{"formula": "Bi2WO6", "sg": "C2/m", "case": "-4.5% uniaxial strain along [010]", "xc": "B1WC", "theoretical smallest direct gap [eV]": 3.283}
{"formula": "Y3ScIn4", "sg": "#229", "xc": "r²SCAN-L", "remark": "doubtful: it includes the strain energy of another functional's geometry", "energy of formation [eV per atom]": -0.5}
{"formula": "Nb5Ni2", "sg": "#139", "case": "16 GPa", "xc": "DFT (r2SCAN)", "change in volume [%]": -7.108}
{"formula": "LaZn3Al", "sg": "#107", "case": "-1.6% axial strain in the [110] direction", "xc": "WC", "density of states within about 0.2 eV of the Fermi level [states/eV per atom]": 0.452, "energy relative to the unstrained cell [meV/atom]": 1.573, "uniaxial stress, positive in tension [GPa]": -1.770}
{"formula": "Au3GaTe4", "sg": "#121", "xc": "DFT (r2SCAN)", "density [g/cm³]": 8.113, "mean distance to the nearest neighbour [Å]": 2.671, "lattice constant a [Å]": 6.186, "lattice constant c [Å]": 12.53, "mean distance from the Au site to its 4 nearest neighbours [Å]": 2.703}
{"formula": "Sr2Pd3CuBi4", "sg": "#115", "xc": "PET-MAD-S 1.6 (machine-learned potential)", "energy of formation [eV per atom]": -0.6}
{"formula": "Hf3MnPd12", "sg": "#123", "xc": "hybrid DFT (HSE06)", "net moment [μB per atom]": 0.3}
{"formula": "Co2AlSi", "sg": "Fm-3m", "case": "spins ferromagnetic", "xc": "DFT (r2SCAN)", "elastic constant C44 [GPa]": 145.6, "largest spin moment on one atom [μB]": 0.735, "Poisson's ratio (Hill average)": 0.265, "longitudinal speed of sound in a polycrystal [km/s]": 7.602, "transverse speed of sound in a polycrystal [km/s]": 4.296, "elastic Debye temperature [K]": 643.5}
{"formula": "Cd3Sn2Se2Te3", "sg": "C2/m", "case": "+0.75% biaxial strain in the (001) plane", "xc": "r²SCAN+SOC", "density of states within about 0.2 eV of the Fermi level [states/eV per atom]": 0.079}
{"formula": "ordered Ta1.5Nb1.5W", "sg": "#44", "xc": "DFT (PBEsol)", "energy of formation [eV per atom]": 0.0}
{"formula": "Ni8Al2P", "sg": "#71", "case": "-1.2% axial strain in the [100] direction", "xc": "DFT (r2SCAN)", "density of states within about 0.4 eV of the Fermi level [states/eV per atom]": 0.679, "energy relative to the unstrained cell [meV/atom]": 1.531, "uniaxial stress, positive in tension [GPa]": -3.508}
{"formula": "CoNi3", "sg": "#187", "xc": "MEAM (force field)", "volume [Å³ per atom]": 11}
{"formula": "Ni3Cu2Al", "sg": "#12", "xc": "DFT (r2SCAN)", "energy of formation [eV per atom]": -0.2}
{"formula": "MnVCl4I2", "sg": "#12", "xc": "rVV10", "remark": "without LO-TO splitting", "top optical phonon [cm⁻¹]": 328}
{"formula": "In2GaS", "sg": "#63", "case": "-3% equibiaxial strain in (010)", "xc": "PET-OMAD-S (machine-learned potential)", "energy relative to the unstrained cell [meV/atom]": 10.84, "mean in-plane stress, positive in tension [GPa]": -2.768}
{"formula": "PuGe2", "sg": "#191", "xc": "MACE-MPA-0 (machine-learned potential)", "remark": "not the ground state", "shear modulus (Hill average) [GPa]": 23.02, "Young's modulus (Hill average) [GPa]": 63.39, "elastic constant C11 [GPa]": 120.3, "elastic constant C12 [GPa]": 102.2, "elastic constant C13 [GPa]": 62.94, "elastic constant C33 [GPa]": 98.91}